Calculated properties

MACE-MPA-0 (machine-learned potential) predicts that a neutral O_{i} center in titanium platinum germanide Ti2Pt9Ge (space group P4/mmm) (pure-element reservoirs, 24-atom supercell) has a formation energy of 3.66 eV. HSE06 hybrid DFT gives the (11-20) surface of La2ZnVO6 (space group R-3) (11.1 Å film) a calculated E_gap of 2.44 eV. HSEsol predicts that the intermetallic CoCu7 (010) surface (space group P21/m) (slab thickness = 6.2 Å) has a calculated E_gap of 0.00 eV. SevenNet-l3i5 (machine-learned potential) gives the intermetallic Ti2TaCo3 (101) surface (space group P4/mmm) (slab thickness = 8.2 Å) a surface energy of 1.75 J m⁻². optB88-vdW gives a Sn_{Al} center (site 2 of 4) in intermetallic Mo3Al8 (space group C2/m) (site fraction 1/24) a DOS near E_F (about ±0.4 eV) of 0.229 states/eV per atom. EV93 predicts that the arsenopyrite-type FeAsTe (100) surface (slab thickness = 11.2 Å) has an E_vac − E_VBM of 4.35 eV. DFT (PBEsol) predicts that the Al2NP (010) surface (space group Cm) (slab thickness = 3.5 Å) has a surface energy of 0.81 J m⁻². r2SCAN meta-GGA predicts that Be8Se5O3 (space group Cm) (remark: doubtful: the cell and its end members may not have kept one structure) has an energy relative to the composition-weighted average of BeO and BeSe in their P63mc forms of 326.2 meV per atom.